First-principles data

TASK gives interstitial O near the a-HfO2/a-SiO2 interface (site in a-HfO2 at 5.3 Å from interface no. 1, bound to 2 O in the +2 state and to 3 Hf in the -2 state) (remark: one site in one model; a metastable level in HSE06; the glass itself may hold the carrier; the defect moves or rebonds away from this site; not converged with the cell's size; the same calculation in HSE06 missed its lab check) a transition level above valence band of amorphous HfO2 (+1/0) of 0.34 eV.
TASK predicts that V_O defect in the interface region of a-HfO2 on a-Al2O3 (depth in a-Al2O3 = 0.1 Å, relative to interface 1) (remark: one site in one model; the glass itself may hold the carrier; the same calculation in HSE06 missed its lab check) has a transition level above valence band of amorphous HfO2 (-1/-2) of 5.17 eV.
HSE06+D3(BJ) gives an O vacancy near the interface of a-HfO2 on ML MoS2 (3-coordinated site (all Hf) in amorphous HfO2, 5.0 Å away from interface 2) (remark: one site in one model; one charge is only metastable; the defect moves or rebonds away from this site; not converged with the cell's size; a lower structure may be missing; this method missed its lab check) a transition level above valence band of amorphous HfO2 (+2/0) of 5.09 eV and a transition level below conduction band of amorphous HfO2 (+2/0) of 0.46 eV.